DFT results

Compound	Symmetry	System	Functional	Remark	Result
monoclinic Ag<sub>8</sub>BeV<sub>7</sub>F<sub>48</sub>	C2/m	-	r2SCAN meta-GGA	the magnetic order is undecided	total magnetic moment per atom 0.05 μB/atom
monoclinic BaMg<sub>2</sub>CdAl<sub>2</sub>Ge<sub>2</sub>O<sub>10</sub>F<sub>2</sub>	C2	-	HSE06 hybrid DFT	-	volume 13.3 Å3/atom
orthorhombic Fe<sub>14</sub>Sn<sub>9</sub>Sb	Amm2	-	r2SCAN meta-GGA	the magnetic order is undecided	maximum local moment m<sub>max</sub> 2.97 μ_B; saturation magnetisation μ_0M_s 1.04 T; spin polarization ratio at the Fermi energy (absolute value) 34 %; energy by which FM order is favored over the best competing order 1 meV per magnetic atom
(100)-oriented cubic Cs<sub>2</sub>NaGaF<sub>6</sub> surface	Fm-3m	-	r2SCAN meta-GGA	-	surface energy per unit area 0.43 J/m²
hexagonal ZnSc<sub>2</sub>Ga<sub>2</sub>O<sub>7</sub>	P-6m2	-	r2SCAN meta-GGA	-	total magnetic moment per atom 0.00 μB/atom
orthorhombic LaTaO<sub>4</sub>	-	-	r2SCAN meta-GGA	-	ρ<sub>calc</sub> 7.76 g/cm^3; energy relative to competing phases -49 meV per atom; E<sub>coh</sub> 7.39 eV/atom
orthorhombic TiSn<sub>3</sub>O<sub>8</sub>	Pmm2	-	r2SCAN meta-GGA	-	ΔH<sub>f</sub> -2.21 eV/atom
orthorhombic SmScSeS<sub>2</sub>	Pna2<sub>1</sub>	-	r2SCAN meta-GGA	4f moments left out	total magnetic moment per atom 0.00 μB/atom
orthorhombic Ta<sub>2</sub>Nb<sub>3</sub>O<sub>12</sub>	Pbcn	-	r2SCAN meta-GGA	-	ρ<sub>calc</sub> 4.46 g/cm^3; energy relative to competing phases 98 meV per atom; E<sub>coh</sub> 6.94 eV/atom; Fermi-level density of states 0.32 per eV per atom
RbScTe2	R-3m	(10-14) surface	r²SCAN+rVV10	-	surface energy per unit area 0.34 J/m²
Al8F25	P-42m	(210) surface	r2SCAN meta-GGA	may be polar	surface energy per unit area 0.90 J/m²
(101)-oriented tetragonal RbAg<sub>7</sub>Bi<sub>8</sub>F<sub>32</sub> surface	P4/mmm	-	r2SCAN meta-GGA	-	surface energy per unit area 0.32 J/m²
tetragonal Ag<sub>8</sub>Mg<sub>3</sub>PdSi<sub>4</sub>Se<sub>16</sub>	P-4m2	non-spin-polarized	HSEsol	-	calculated band gap E<sub>g</sub> 0.00 eV
(01-11)-oriented trigonal KSc<sub>2</sub>AsS<sub>2</sub> surface	P-3m1	-	r²SCAN+rVV10	-	surface energy per unit area 0.77 J/m²
palmierite-type Ba<sub>3</sub>(PO<sub>4</sub>)<sub>2</sub>	-	-	HSE06 hybrid DFT	-	calculated band gap E<sub>g</sub> 7.00 eV
rhombohedral BaSr<sub>2</sub>V<sub>2</sub>O<sub>8</sub>	R-3m	-	r2SCAN meta-GGA	-	ρ<sub>calc</sub> 4.77 g/cm^3; E<sub>coh</sub> 6.02 eV/atom
BaSrSF2	Amm2	-	HSE06 hybrid DFT	-	calculated minimum direct band gap 4.15 eV
Ba8MgMn2Pd8Zn	P2/m	(001) surface	r²SCAN+rVV10	-	work function Φ 2.56 eV
orthorhombic BaNb<sub>2</sub>O<sub>6</sub>	Pmma	-	HSE06 hybrid DFT	-	HSE06 minimum same-k energy spacing from the lowest conduction band to the next near the conduction band minimum (up to 5 eV) 0.00 eV
(11-20)-oriented rhombohedral TiTaN<sub>3</sub> surface	R3c	-	r2SCAN meta-GGA	-	surface energy per unit area 1.69 J/m²
monoclinic IrBiSb	P2<sub>1</sub>/c	-	HSE06 hybrid DFT	-	calculated minimum direct band gap 0.65 eV
hexagonal Sr<sub>2</sub>CuGa<sub>2</sub>As<sub>3</sub>	P-6m2	-	r²SCAN+rVV10	-	ΔH<sub>f</sub> -0.83 eV/atom
orthorhombic Zr<sub>5</sub>Pd<sub>4</sub>CuSn<sub>5</sub>	Imm2	-	r2SCAN meta-GGA	-	bulk modulus B<sub>0</sub> 126 GPa
monoclinic K<sub>4</sub>Be<sub>3</sub>O<sub>5</sub>	C2/c	-	r2SCAN meta-GGA	-	ρ<sub>calc</sub> 2.49 g/cm^3; energy relative to competing phases -24 meV per atom; E<sub>coh</sub> 4.62 eV/atom